{"compound": "bare Ru(0001)", "system": "reaction Hf(NMe2)4 → Hf(NMe2)3* + NMe2* (Hf(NMe2)4 = tetrakis(dimethylamido)hafnium) at a full inhibitor layer of 1-hexene (bound by BuCHCH2 → C6H11* + ½ H2; 4.4 per nm²), 1.57 nm² cell, gas at 10 Pa", "method": "transition-state theory on optB88-vdW//r2SCAN+rVV10", "remark": "not checked against measurements; from a constrained structure, not a true saddle; with estimated vibrations", "log10 of the first-order rate constant for reaction of the adsorbed species, in s⁻¹, at 250 °C": -33.6}
{"compound": "clean W(110)", "system": "H2O adsorbed on a full inhibitor layer of N,N-dimethylaniline (bound by PhNMe2 → C8H10N* + ½ H2; 2.0 per nm²), supercell area of 1.48 nm²", "method": "transition-state theory on optB88-vdW//r2SCAN+rVV10", "remark": "r2SCAN+rVV10 missed its lab check on layers' densities and losses", "Arrhenius E_a for molecular desorption at 250 °C [eV]": 0.19, "log10(k_des/s⁻¹) for molecular desorption at 150 °C": 11.5, "log10(k_des/s⁻¹) for molecular desorption at 250 °C": 12.0, "log10(k_des/s⁻¹) for molecular desorption at 350 °C": 12.2, "log10(k_des/s⁻¹) for molecular desorption at 450 °C": 12.4}
{"compound": "amorphous MoO3 with 4.1 OH per nm² (a model of molybdenum's native oxide)", "system": "MoO2Cl2 adsorbed on a full inhibitor layer of ethanol (bound by EtOH + OH* → C2H5O* + H2O; 3.4 per nm²), less one molecule per cell,, 1.46 nm² cell", "method": "transition-state theory on r2SCAN+rVV10", "remark": "not checked against measurements; one patch of a glass that a learned potential made; with estimated vibrations", "Arrhenius E_a for molecular desorption at 400 °C [eV]": 0.84, "log10 of the desorption prefactor of the molecularly adsorbed species in s⁻¹ at 400 °C": 18.1, "log10(k_des/s⁻¹) for molecular desorption at 250 °C": 10.0, "log10(k_des/s⁻¹) for molecular desorption at 400 °C": 11.8, "log10(k_des/s⁻¹) for molecular desorption at 550 °C": 13.0}
{"compound": "amorphous HfO2 with 6.7 OH per nm² plus the O-MoO2Br* groups left by O-H* + MoO2Br2 → O-MoO2Br* + HBr", "system": "H2 adsorbed, supercell area of 1.19 nm²", "method": "HSE06-D3(BJ)//r2SCAN+rVV10", "remark": "not checked against measurements; one patch of a glass that a learned potential made", "molecular E_ads, negative for exothermic adsorption [eV]": -0.15}
{"compound": "OH-terminated amorphous SiO2 (4.1 OH nm⁻²)", "system": "reaction O-H* + Mo(MeCp)(CO)2(NO) → O-Mo(CO)2(NO)* + MeCpH (Mo(MeCp)(CO)2(NO) = dicarbonyl(methylcyclopentadienyl)(nitrosyl)molybdenum) at a full inhibitor layer of (dimethylamino)trimethylsilane (bound by SiMe3(NMe2) + H* → SiC3H9* + C2H7N; 2.8 per nm²), less one molecule per cell,, 1.45 nm² slab cell, gas phase at 10 Pa", "method": "transition-state theory on ωB97M-V//r2SCAN+rVV10", "remark": "not checked against measurements; includes a rearrangement of the surface; one patch of a glass that a learned potential made; the slab has a lower form; with estimated vibrations", "Arrhenius activation energy of the gaseous product's desorption step, 250 °C [eV]": 0.72, "log10 of the desorption rate constant of the gaseous product in s⁻¹ at 250 °C": 10.6}
{"compound": "clean Cu(100)", "system": "tricarbonyl(trimethylenemethane)ruthenium adsorbed on a full inhibitor layer of (dimethylamino)trimethylsilane (bound by SiMe3(NMe2) → SiC5H14N* + ½ H2; 2.0 per nm²), less one molecule per cell,, supercell area of 1.01 nm²", "method": "optB88-vdW//r2SCAN+rVV10", "remark": "not checked against measurements", "molecular E_ads, negative for exothermic adsorption [eV]": -0.85}
{"compound": "clean TiN(100)", "system": "reaction MoCl5 → MoCl4* + Cl* at a full inhibitor layer of CF3C2H4SH (bound by CF3C2H4SH → C3H4SF3* + ½ H2; 5.6 per nm²), less one molecule per cell,, 1.78 nm² slab cell, gas phase at 10 Pa", "method": "transition-state theory on r2SCAN+rVV10", "remark": "not checked against measurements; its electronic state is in doubt; with estimated vibrations", "Arrhenius activation energy of the surface reaction starting from the adsorbed state at 400 °C [eV]": 0.98, "log10 A (s⁻¹), reaction from the adsorbed state, 400 °C": 10.8, "log10 of the first-order rate constant for reaction of the adsorbed species, in s⁻¹, at 400 °C": 3.4, "lg(r_f / s⁻¹) per site, reverse reaction excluded, T = 400 °C": -6.0}
{"compound": "Si0.5Ge0.5(100) whose mixed Si-Ge dimers bear OH on Si and H on Ge, on alternating sides of the row", "system": "reaction Ge-H* + RuO4 → Ge-(RuO4·H)*, supercell area of 1.22 nm²", "method": "optB88-vdW//r2SCAN+rVV10", "remark": "not checked against measurements; one random arrangement of the alloy", "annealed-surface reaction energy, separated reactants to adsorbed products [eV]": -3.04}
{"compound": "AlN(0001), with NH2 on three in four of the top Al atoms and NH3 on the rest, carrying the product of N-H* + Ru(acac)3 → N-Ru(acac)2* + Hacac", "system": "H2 adsorbed, supercell area of 1.00 nm²", "method": "rev-vdW-DF2//r2SCAN+rVV10", "remark": "not checked against measurements; the polar slab has an unscreened field; the precursor's own reaction is doubtful", "molecular E_ads, negative for exothermic adsorption [eV]": -0.10}
{"compound": "OH-terminated wz-CoO(0001), 5.7 bridge-bonded OH per nm², a model for cobalt's native oxide", "system": "reaction O-H* + MoO2Cl2 → O-MoO2Cl* + HCl at a full inhibitor layer of butylphosphonic acid (bound by BuPO3H2 → PC4H10O3* + H*; 2.8 per nm²), less one molecule per cell,, 1.40 nm² slab cell, gas phase at 10 Pa", "method": "transition-state theory on optB88-vdW//r2SCAN+rVV10", "remark": "not checked against measurements; this method nearly closes the oxide's gap; with estimated vibrations", "log10 of the net rate per site in s⁻¹ at 250 °C, ignoring competing reactions": 4.2, "log10 of the net rate per site in s⁻¹ at 400 °C, ignoring competing reactions": 4.2, "log10 of the net rate per site in s⁻¹ at 550 °C, ignoring competing reactions": 4.1}